Task: estimate the r2SCAN result for the 20 O atoms (those within 4 Å of the defect) at an O vacancy holding one H (charge +1; as H on metal; the missing O was bonded to 2 Ga and 1 Zn; nearest metals Ga at 1.8 Å, Ga at 2.0 Å, Zn at 2.7 Å, Zn at 2.9 Å and Zn at 3.2 Å) in amorphous InGaZnO4 (cooled at 3 K/ps) (remark: not checked against measurements; a learned potential made the glass; without the cell's charged background, about 0.2 eV higher per unit of positive charge).
Answer: average initial-state O 1s BE shift vs. the same atoms in the defect-free cell 0.06 eV